Computed values

θ-Al2O3 in C2/m, (100) surface, ending in O over AlO, from the bulk band edges by DFT (r2SCAN) → electron affinity (EA) 1.48 eV [expt.: Al2O3 (amorphous): electron affinity 3 eV]
monoclinic zirconia in P2$_1$/c, monoclinic, C incorporated on the O sublattice paired with an interstitial H atom (C$_{O}$–H$_{i}$) by DFT (r2SCAN) → association energy (positive if bound) for (C$_{O}$-H$_{i}$)[3+] from C$_{O}$[2+] + H$_{i}$[+] 0.92 eV, association energy (positive if bound) for (C$_{O}$-H$_{i}$)[+] from C$_{O}$[0] + H$_{i}$[+] 1.70 eV, association energy (positive if bound) for (C$_{O}$-H$_{i}$)[-] from C$_{O}$[2-] + H$_{i}$[+] 1.60 eV, association energy (positive if bound) for (C$_{O}$-H$_{i}$)[3-] from C$_{O}$[2-] + H$_{i}$[-] -0.28 eV